Compound & Space group & Functional & Orbital contribution to the Rh magnetic moment with spins oriented along the c axis [μB] & m$_{orb}$(V) for M ∥ [110] [μB] & m$_{orb}$(Rh) for M ∥ [110] [μB] \\
\hline
VRhPt6 & P4/mmm & r²SCAN + spin-orbit coupling & 0.046 & 0.086 & 0.070 \\